Calculated properties

| Compound | Symmetry | Case | Theory | Remark | Result |
|---|---|---|---|---|---|
| Sc3PdAg2 | P4/mmm | (110) surface, 9.4 Å film | r²SCAN | - | density of states N(E) averaged over approximately E_F ± 0.2 eV 0.909 states/eV per atom |
| tetragonal Ag8P | I4/mmm, no. 139 | (110) face, 12.1 Å thin film | PBEsol | - | density of states N(E) averaged over approximately E_F ± 0.2 eV 0.316 states/eV per atom |
| tetragonal Fe4Ni5 | I4/mmm, no. 139 | (100) face, 11.3 Å thin film | HISS | - | density of states N(E) averaged over approximately E_F ± 0.2 eV 0.147 states/eV per atom; DOS spin polarization near E_F 29.31 %; max. atomic spin moment m_s 3.343 μ_B |
| ScTiSi | P4/nmm | (001) surface, 21.5 Å film | optPBE-vdW | - | density of states N(E) averaged over approximately E_F ± 0.2 eV 0.840 states/eV per atom |
| LuAu3 | - | (100) film, about 7 Å thick, with Ag for the outermost Au | HSE06 | - | density of states N(E) averaged over approximately E_F ± 0.2 eV 0.271 states/eV per atom |
| monoclinic AuSn4Sb2 | C2/m, no. 12 | (100) face, 11.9 Å thin film | MVS | doubtful | density of states N(E) averaged over approximately E_F ± 0.2 eV 0.389 states/eV per atom |
| cubic Mn4GeS8 | F-43m, no. 216 | (001) face, 9.3 Å thin film | r²SCAN | - | density of states N(E) averaged over approximately E_F ± 0.2 eV 0.345 states/eV per atom; DOS spin polarization near E_F 85.22 %; max. atomic spin moment m_s 3.821 μ_B |
| orthorhombic LaNi2Al5 | Immm, no. 71 | - | HSE06 | - | density of states N(E) averaged over approximately E_F ± 0.2 eV 0.274 states/eV per atom |
| tetragonal Sc2PtSn | P4/mmm, no. 123 | (110) face, 6.9 Å thin film | PBEsol | - | density of states N(E) averaged over approximately E_F ± 0.2 eV 0.559 states/eV per atom |
| tetragonal CoPdNi2 | I-4m2, no. 119 | (100) face, 8.9 Å thin film | PBEsol | - | density of states N(E) averaged over approximately E_F ± 0.2 eV 1.377 states/eV per atom; DOS spin polarization near E_F -80.89 %; max. atomic spin moment m_s 2.024 μ_B |
| tetragonal ZrGaSe | P4/nmm, no. 129 | (100) face, 7.3 Å thin film | v2-sregTM | doubtful | density of states N(E) averaged over approximately E_F ± 0.2 eV 0.490 states/eV per atom |
| MoB | - | (100) slab, t ≈ 8 Å, outermost Mo atoms replaced with Fe | HSE06 | - | density of states N(E) averaged over approximately E_F ± 0.2 eV 0.258 states/eV per atom; DOS spin polarization near E_F -12.59 %; max. atomic spin moment m_s 2.803 μ_B |
| tetragonal TaSi2C3 | I-4m2, no. 119 | - | MS1 | - | density of states N(E) averaged over approximately E_F ± 0.2 eV 0.355 states/eV per atom |
| rhombohedral VTa2NbC4 | R3m, no. 160 | (11-20) face, 4.6 Å thin film | r²SCAN | - | density of states N(E) averaged over approximately E_F ± 0.2 eV 0.476 states/eV per atom |
| monoclinic Sn3AsTe2 | C2/m, no. 12 | - | vdW-DF3-opt1 | - | density of states N(E) averaged over approximately E_F ± 0.2 eV 0.504 states/eV per atom |
| Zr4NbC4 | - | (001) slab, ~9 Å thick, indexed on the ordered crystal's axes | PBEsol | - | density of states N(E) averaged over approximately E_F ± 0.2 eV 0.416 states/eV per atom |